r²SCAN run on PbSiO₄ (P3₁21, no. 152) finished: enthalpy of formation = -1.80 eV/atom
r²SCAN run on Ti3CBi (Pm-3m) finished: enthalpy of formation = -0.44 eV/atom
r2SCAN+rVV10 run on MgCs₂H₄ (Pnma, no. 62) finished: enthalpy of formation = -0.35 eV/atom
r²SCAN run on AlFe₃Ho₂ (R-3m, no. 166) finished: enthalpy of formation = -0.17 eV/atom
r2SCAN+rVV10 run on YSrF₅ (C2/c, no. 15) finished: enthalpy of formation = -4.44 eV/atom
r²SCAN run on GaSiO₃ (I4₁/a, no. 88) finished: enthalpy of formation = -2.39 eV/atom
r²SCAN run on ZrMgLi (P4/nmm, no. 129) finished: enthalpy of formation = -0.02 eV/atom
r2SCAN+rVV10 run on AlMg₂CuSe₄ (Pmn2₁, no. 31) finished: enthalpy of formation = -1.08 eV/atom
r²SCAN run on La2IrGa (P21/m) finished: enthalpy of formation = -0.74 eV/atom
LDA run on Ca3NiSn3 (C2/m) finished: enthalpy of formation = -0.67 eV/atom
r2SCAN+U run on barium cuprate (BaCuO₂) (Cmcm, no. 63) finished: enthalpy of formation = -1.91 eV/atom
HSE06+D3 run on lanthanum gallium garnet (La₃Ga₅O₁₂) (Ia-3d, no. 230) finished: enthalpy of formation = -2.69 eV/atom
r²SCAN run on Ga₃Rh₆Mn₆Ge (R-3m, no. 166) finished: enthalpy of formation = -0.55 eV/atom
HSE run on La3NbO7 (Pnma) finished: enthalpy of formation = -3.42 eV/atom
HSE run on Al₂ZnSe₂S₂ (C2, no. 5) finished: enthalpy of formation = -1.07 eV/atom
r²SCAN run on SrGaAsO (P63mc) finished: enthalpy of formation = -1.80 eV/atom
r2SCAN+U run on CrMn₂Pb₂O₉ (P-1, no. 2) finished: enthalpy of formation = -1.73 eV/atom
LDA run on InCo₂U₂ (P4/mbm, no. 127) finished: enthalpy of formation = -0.09 eV/atom
r²SCAN run on GaAgGeO₄ (R3c, no. 161) finished: enthalpy of formation = -1.48 eV/atom
r²SCAN run on Bi₂O₅S (P1, no. 1) finished: enthalpy of formation = -1.31 eV/atom
r²SCAN run on Zr₂N (P4₂/mnm, no. 136) finished: enthalpy of formation = -1.38 eV/atom
vdW-DF-cx run on zirconium triselenide (ZrSe₃) (P2₁/m, no. 11) finished: enthalpy of formation = -1.10 eV/atom
r2SCAN+rVV10 run on Ga2SiTe (I-42d) finished: enthalpy of formation = -0.18 eV/atom
r²SCAN run on InCo₆Ti₅ (Cmmm, no. 65) finished: enthalpy of formation = -0.37 eV/atom